{"compound": "CoIrSi2Y", "space_group": "I-4m2", "system": "constrained to the CaIrCoSi2 lattice", "method": "DFT (r2SCAN)", "c-axis resistivity–mean free path product [10⁻¹⁶ Ω m²]": 12.05}
{"compound": "AlB2-type B2Ta", "space_group": "P6/mmm", "method": "DFT-PBEsol", "c-axis resistivity–mean free path product [10⁻¹⁶ Ω m²]": 5.556}
{"compound": "HfTa2W3", "space_group": "P-3m1", "method": "DFT (r2SCAN)", "c-axis resistivity–mean free path product [10⁻¹⁶ Ω m²]": 8.398}
{"compound": "AgAl3CuLa", "space_group": "P-6m2", "system": "constrained to the LaAgCuZn3 lattice", "method": "DFT-PBEsol", "c-axis resistivity–mean free path product [10⁻¹⁶ Ω m²]": 25.36}
{"compound": "HfNb2CN2", "space_group": "I4mm", "method": "DFT (r2SCAN)", "c-axis resistivity–mean free path product [10⁻¹⁶ Ω m²]": 148.3}
{"compound": "GaGeNi", "space_group": "P4/nmm", "method": "DFT (r2SCAN)", "c-axis resistivity–mean free path product [10⁻¹⁶ Ω m²]": 16.71}
{"compound": "TaRu5", "space_group": "P-62m", "method": "DFT (r2SCAN)", "c-axis resistivity–mean free path product [10⁻¹⁶ Ω m²]": 6.914}
{"compound": "CTi2", "space_group": "P-3m1", "method": "DFT-PBEsol", "c-axis resistivity–mean free path product [10⁻¹⁶ Ω m²]": 26.18}
{"compound": "Au2InZr3", "space_group": "P4/mmm", "method": "DFT (r2SCAN)", "c-axis resistivity–mean free path product [10⁻¹⁶ Ω m²]": 15.04}
{"compound": "Hf3N2", "space_group": "R-3m", "system": "on the lattice of Ti3N2", "method": "DFT-PBEsol", "c-axis resistivity–mean free path product [10⁻¹⁶ Ω m²]": 13.23}
{"compound": "ScZrTe", "space_group": "P4/nmm", "method": "DFT (r2SCAN)", "c-axis resistivity–mean free path product [10⁻¹⁶ Ω m²]": 26.06}
{"compound": "Hf2TiN2", "space_group": "R3m", "system": "on the lattice of Hf2ZrN2", "method": "DFT (r2SCAN)", "c-axis resistivity–mean free path product [10⁻¹⁶ Ω m²]": 21.22}
{"compound": "TaGa2Al", "space_group": "I-4m2", "method": "DFT (r2SCAN)", "c-axis resistivity–mean free path product [10⁻¹⁶ Ω m²]": 60.26}
{"compound": "CHf2N2Ti", "space_group": "I4/mmm", "method": "DFT-PBEsol", "c-axis resistivity–mean free path product [10⁻¹⁶ Ω m²]": 21.15}
{"compound": "ordered Mg0.5Zn0.5La2", "space_group": "P4/mmm", "method": "DFT (r2SCAN)", "c-axis resistivity–mean free path product [10⁻¹⁶ Ω m²]": 22.59}
{"compound": "AgZnZr", "space_group": "P-6m2", "method": "DFT-PBEsol", "c-axis resistivity–mean free path product [10⁻¹⁶ Ω m²]": 5.857}
{"compound": "Mo4Cu", "space_group": "I4/m", "system": "on the lattice of Mo4Ag", "method": "DFT (r2SCAN)", "c-axis resistivity–mean free path product [10⁻¹⁶ Ω m²]": 7.581}
{"compound": "SrAgSi3", "space_group": "I4mm", "method": "DFT (r2SCAN)", "c-axis resistivity–mean free path product [10⁻¹⁶ Ω m²]": 58.83}
{"compound": "GaSi5", "space_group": "P-6m2", "system": "on the lattice of GaAl5", "method": "DFT (r2SCAN)", "c-axis resistivity–mean free path product [10⁻¹⁶ Ω m²]": 7.838}
{"compound": "TaAgGa", "space_group": "P4/nmm", "system": "on the lattice of VAgGa", "method": "DFT (r2SCAN)", "c-axis resistivity–mean free path product [10⁻¹⁶ Ω m²]": 39.45}
{"compound": "Al2CuMo", "space_group": "P4/mmm", "method": "DFT (r2SCAN)", "c-axis resistivity–mean free path product [10⁻¹⁶ Ω m²]": 8.237}
{"compound": "AgPt2SnSr", "space_group": "I-4m2", "system": "constrained to the SrMgPt2Sn lattice", "method": "DFT (r2SCAN)", "c-axis resistivity–mean free path product [10⁻¹⁶ Ω m²]": 15.43}
{"compound": "GaGe2MgY", "space_group": "P3m1", "method": "DFT-PBEsol", "c-axis resistivity–mean free path product [10⁻¹⁶ Ω m²]": 52.48, "VRH Poisson's ratio": 0.244, "isotropic aggregate V_P [km/s]": 4.909, "polycrystalline transverse sound velocity [km/s]": 2.856, "Θ_D (elastic) [K]": 340.5}
{"compound": "S2Sc3", "space_group": "R-3m", "system": "[0001] axis strained uniaxially by -1.2%", "method": "DFT-PBEsol", "c-axis resistivity–mean free path product [10⁻¹⁶ Ω m²]": 17.78, "energy difference ΔE with respect to the unstrained lattice [meV atom⁻¹]": 0.971, "uniaxial stress (+ tensile, − compressive) [GPa]": -1.340}
{"compound": "MgZn5", "space_group": "R32", "method": "DFT (r2SCAN)", "c-axis resistivity–mean free path product [10⁻¹⁶ Ω m²]": 7.895}
{"compound": "AlCHf2", "space_group": "R-3m", "method": "DFT (r2SCAN)", "c-axis resistivity–mean free path product [10⁻¹⁶ Ω m²]": 65.92}
{"compound": "AgCdY4", "space_group": "P4/mmm", "system": "constrained to the Y4AgIn lattice", "method": "DFT (r2SCAN)", "c-axis resistivity–mean free path product [10⁻¹⁶ Ω m²]": 29.35}
{"compound": "Ge2Nb2YZr", "space_group": "P4mm", "method": "DFT (r2SCAN)", "c-axis resistivity–mean free path product [10⁻¹⁶ Ω m²]": 19.91}
{"compound": "BaMgPd2Zn", "space_group": "I-4m2", "method": "DFT-PBEsol", "c-axis resistivity–mean free path product [10⁻¹⁶ Ω m²]": 30.31}
{"compound": "ScNb4Cu", "space_group": "P4/mmm", "method": "DFT (r2SCAN)", "c-axis resistivity–mean free path product [10⁻¹⁶ Ω m²]": 21.40}
{"compound": "Ba2Ir", "space_group": "P63mc", "method": "DFT (r2SCAN)", "c-axis resistivity–mean free path product [10⁻¹⁶ Ω m²]": 24.55}
{"compound": "MoSi2", "space_group": "P4/mmm", "system": "constrained to the MoAl2 lattice", "method": "DFT (r2SCAN)", "c-axis resistivity–mean free path product [10⁻¹⁶ Ω m²]": 8.134}